Calculated properties

| compound | method | minimum Ir-Ir distance [Å] |
|---|---|---|
| the Σ65 (810)[001] symmetric tilt grain boundary in fcc Ir | r2SCAN | 2.31 |